nickel cluster (n = 6) on a bare GaN(10-10) substrate, prior to any reaction with the substrate
functional: r2SCAN+rVV10
remark: this method missed its lab check; the flat form isn't level
energy of the heaped or upright form less the flat-lying form: 0.42 eV

a 5-atom Pd cluster on monolayer MoTe2, unreacted with the surface
functional: PBEsol
remark: the same calculation in r2SCAN+rVV10 missed its lab check
energy of the heaped or upright form less the flat-lying form: 0.01 eV

a 4-atom Co cluster on bare monoclinic WO3(001), unreacted with the surface
functional: HSE06+D3(BJ)//r2SCAN+rVV10
remark: the same calculation in r2SCAN+rVV10 missed its lab check; an atom lies within the surface; the heaped form may be barely stable, or a saddle
energy of the heaped or upright form less the flat-lying form: -0.17 eV

2-atom rhenium cluster supported on β-Si3N4(10-10) bearing 4.5 NH2 and 4.5 NH per square nanometre, prior to any reaction with the substrate
functional: PBEsol
remark: the same calculation in r2SCAN+rVV10 missed its lab check; may include a change of the surface itself; the flat form isn't level
energy of the heaped or upright form less the flat-lying form: 0.17 eV

Au_4/(2×1)-O/W(110) (θ_O = 0.5 ML, O at 3-fold hollow sites), prior to any reaction with the substrate
functional: PBEsol
remark: the same calculation in r2SCAN+rVV10 missed its lab check; a larger cell may hold a lower, longer shape; the flat form isn't level
energy of the heaped or upright form less the flat-lying form: -1.48 eV

a 6-atom Bi cluster on bare GaAs(110), unreacted with the surface
functional: rev-vdW-DF2
remark: the same calculation in r2SCAN+rVV10 missed its lab check
energy of the heaped or upright form less the flat-lying form: -0.29 eV

2-atom Mn cluster on clean Si(100), p(2×2) asymmetric-dimer reconstruction, prior to any reaction with the substrate
functional: r2SCAN+rVV10
remark: this method missed its lab check; may include a change of the surface itself; an atom lies within the surface
energy of the heaped or upright form less the flat-lying form: 0.80 eV

gold cluster (n = 5) on a bare RuO2(110) substrate, prior to any reaction with the substrate
functional: RPBE
remark: the same calculation in r2SCAN+rVV10 missed its lab check; the slab's magnetism may be an artefact
energy of the heaped or upright form less the flat-lying form: -0.06 eV

platinum cluster (n = 5) on a bare NiAl(110) substrate, prior to any reaction with the substrate
functional: r2SCAN+rVV10
remark: this method missed its lab check; a larger cell may hold a lower, longer shape; rests on an intact structure that is metastable against reacting with the surface
energy of the heaped or upright form less the flat-lying form: 1.19 eV

aluminum cluster (n = 5) on a bare TiC(100) substrate, prior to any reaction with the substrate
functional: r2SCAN+rVV10
remark: this method missed its lab check; a larger cell may hold a lower, longer shape
energy of the heaped or upright form less the flat-lying form: 0.82 eV

a 6-atom Al cluster on bare rutile TiO2(110), unreacted with the surface
functional: rev-vdW-DF2
remark: the same calculation in r2SCAN+rVV10 missed its lab check; a much lower form counts as reacted only by a slightly stretched bond; rests on an intact structure that is metastable against reacting with the surface; depends on the slab's thickness; the flat form isn't level
energy of the heaped or upright form less the flat-lying form: -1.52 eV

Sb_4/SiO2(101) (α-cristobalite, 2.4 OSiMe3 nm⁻², 2.4 OH nm⁻²), prior to any reaction with the substrate
functional: PBEsol
remark: the same calculation in r2SCAN+rVV10 missed its lab check; may include a change of the surface itself; the flat form isn't level
energy of the heaped or upright form less the flat-lying form: -1.97 eV

Re4 cluster adsorbed on the bare theta-TaN(0001) surface with Ta termination, prior to any reaction with the substrate
functional: PBEsol
remark: the same calculation in r2SCAN+rVV10 missed its lab check
energy of the heaped or upright form less the flat-lying form: 2.37 eV

5-atom Sn nanocluster on the (0001) face of 4H-SiC, with one hydrogen atom bound to each outermost silicon atom, prior to any reaction with the substrate
functional: r2SCAN+rVV10
remark: this method missed its lab check; the flat form may be barely stable, or a saddle
energy of the heaped or upright form less the flat-lying form: -0.91 eV

2-atom Mn cluster on hydroxylated monoclinic HfO2(-111), with 2.3 terminal OH and 2.3 bridging OH per nm², prior to any reaction with the substrate
functional: r2SCAN+rVV10
remark: this method missed its lab check; may include a change of the surface itself; its magnetic state differs between methods
energy of the heaped or upright form less the flat-lying form: 2.10 eV

Re6 cluster on Cu(100), prior to any reaction with the substrate
functional: RPBE
remark: the same calculation in r2SCAN+rVV10 missed its lab check
energy of the heaped or upright form less the flat-lying form: 0.06 eV

magnesium cluster (n = 6) on a bare InP(110) substrate, prior to any reaction with the substrate
functional: PBEsol
remark: the same calculation in r2SCAN+rVV10 missed its lab check; a larger cell may hold a lower, longer shape; the flat form isn't level
energy of the heaped or upright form less the flat-lying form: 0.57 eV

4-atom In cluster on bare C54-TiSi2(001), prior to any reaction with the substrate
functional: RPBE
remark: the same calculation in r2SCAN+rVV10 missed its lab check; the thin slab distorts; the surface is metastable, as it has a lower form
energy of the heaped or upright form less the flat-lying form: 0.61 eV

adsorbed Sn6 cluster on the basal plane of monolayer 1T-PtSe2, prior to any reaction with the substrate
functional: HSE06+D3(BJ)//r2SCAN+rVV10
remark: the same calculation in r2SCAN+rVV10 missed its lab check
energy of the heaped or upright form less the flat-lying form: -0.44 eV

6-atom Co cluster on clean h-La2O3(0001), prior to any reaction with the substrate
functional: HSE06+D3(BJ)//r2SCAN+rVV10
remark: the same calculation in r2SCAN+rVV10 missed its lab check
energy of the heaped or upright form less the flat-lying form: 0.63 eV

a 4-atom Pd cluster on a free monolayer of MoS2, with one top S in 16 missing, unreacted with the surface
functional: HSE06+D3(BJ)//r2SCAN+rVV10
remark: the same calculation in r2SCAN+rVV10 missed its lab check; the flat form isn't level
energy of the heaped or upright form less the flat-lying form: 1.07 eV

palladium cluster (n = 4) on a bare TaC(100) substrate, prior to any reaction with the substrate
functional: RPBE
remark: the same calculation in r2SCAN+rVV10 missed its lab check
energy of the heaped or upright form less the flat-lying form: 0.34 eV

a 3-atom Pd cluster on bare ZrN(100), unreacted with the surface
functional: r2SCAN+rVV10
remark: this method missed its lab check; the program warned about an electronic state; the flat form isn't level
energy of the heaped or upright form less the flat-lying form: 0.19 eV

adsorbed Sn3 cluster on the basal plane of monolayer 1T-SnS2, prior to any reaction with the substrate
functional: rev-vdW-DF2
remark: the same calculation in r2SCAN+rVV10 missed its lab check
energy of the heaped or upright form less the flat-lying form: 0.98 eV

Fe6 cluster on Rh(111), prior to any reaction with the substrate
functional: r2SCAN+rVV10
remark: this method missed its lab check; the slab's magnetism may be an artefact
energy of the heaped or upright form less the flat-lying form: 0.75 eV

3-atom Sn nanocluster on the clean (10-10) face of wurtzite-type ZnO, prior to any reaction with the substrate
functional: r2SCAN+rVV10
remark: this method missed its lab check
energy of the heaped or upright form less the flat-lying form: 1.43 eV

a 4-atom Nb cluster on bare tetragonal W2N(001), of the β-Mo2N type, unreacted with the surface
functional: PBEsol
remark: the same calculation in r2SCAN+rVV10 missed its lab check; rests on an intact structure that is metastable against reacting with the surface; the surface is metastable, as it has a lower form
energy of the heaped or upright form less the flat-lying form: 2.69 eV

2-atom Nb cluster on the bare α-Al2O3(0001) surface, prior to any reaction with the substrate
functional: HSE06+D3(BJ)//r2SCAN+rVV10
remark: the same calculation in r2SCAN+rVV10 missed its lab check
energy of the heaped or upright form less the flat-lying form: 0.60 eV

Nb4 cluster on Ir(111), prior to any reaction with the substrate
functional: r2SCAN+rVV10
remark: this method missed its lab check
energy of the heaped or upright form less the flat-lying form: 1.44 eV

a 3-atom Sb cluster on bare Ge(100), with buckled dimers (p(2×2)), unreacted with the surface
functional: rev-vdW-DF2
remark: the same calculation in r2SCAN+rVV10 missed its lab check
energy of the heaped or upright form less the flat-lying form: 0.46 eV

a 4-atom Nb cluster on bare MgO(100), unreacted with the surface
functional: rev-vdW-DF2
remark: the same calculation in r2SCAN+rVV10 missed its lab check
energy of the heaped or upright form less the flat-lying form: 1.27 eV